Simulation summary

Q: What does r2SCAN+rVV10 give for C17H11N2O4Re in P-1, #2?
A: The computed minimum direct band gap with spin-orbit coupling is 2.10 eV.

Q: What does r²SCAN give for BaP2TeO8 in C2/m, #12?
A: The computed minimum direct band gap with spin-orbit coupling is 3.37 eV.